Simulation summary

amorphous InGaZnO4 (a-InGaZnO4), Zn atom (bonded to 4 O; 2.58 Å from the defect) at interstitial H (charge +1; as a hydroxyl; nearest metals Zn at 2.3 Å, Zn at 2.3 Å, Zn at 2.6 Å, Zn at 2.6 Å and In at 2.8 Å) | LAK on r²SCAN geometries (remark: such values missed their lab check; a learned potential made the glass) | ⁶⁷Zn quadrupole coupling constant (C_Q): 13.3 MHz